Calculated properties

- single S_ad on clean NiSi(010) (standard Pnma setting, b shorter than a and c): transition-state theory on r2SCAN+rVV10 (remark: this method missed its lab check on barriers; probably depends on the cell's size; the thin slab distorts; the surface is metastable, as it has a lower form) rate per path of hopping in the second easiest direction (25 °C) 3.2e-14 s⁻¹, rate per path of hopping in the second easiest direction (100 °C) 6e-09 s⁻¹, rate per path of hopping in the second easiest direction (250 °C) 0.0061 s⁻¹, rate per path of hopping in the second easiest direction (400 °C) 13 s⁻¹